DFT results

At the r²SCAN level, Al4Ga2YZn (No. 123) shows a volume of 18.5 Å³ per atom.
At the r²SCAN level, Ga2GeZr (No. 139) shows a resistivity at 300 K of 32.4 μΩ cm.
At the PET-OMAD-S (machine-learned potential) level, Be4CdS5 (No. 119) shows a volume of 15.9 Å³ per atom.
According to HSE06, AsAu2S4Zn (No. 121) has a theoretical band gap of 0.00 eV.